HSE06@PBE predicts that ZnI2 (space group P42/nmc) has a computed band-gap energy of 3.35 eV. Measurements on ZnI2 (I41/acd) find a band gap of 4.75 eV.